1. ZrTaCSi (R3m), under an applied pressure of 16 GPa: DFT (r2SCAN) density of states within about 0.2 eV of the Fermi level 0.602 states/eV per atom, mean Fermi velocity 4.295 10⁵ m/s
2. ZrNb2 (I4/mmm): DFT (PBE) density of states within about 0.2 eV of the Fermi level 1.522 states/eV per atom